Computed values

| compound | functional | zero-point energy change on adsorption [eV] | net Bader charge on the adsorbate [e] | work function change on adsorption (one adsorbate per 1.25 nm²) [eV] | highest harmonic wavenumber of the adsorbate [cm-1] |
|---|---|---|---|---|---|
| MoO<sub>2</sub>Cl<sub>2</sub>* on tetragonal MoSi<sub>2</sub>(110) (Mo/Si termination) | rev-vdW-DF2 | 0.02 | -2.02 | 0.63 | 676 |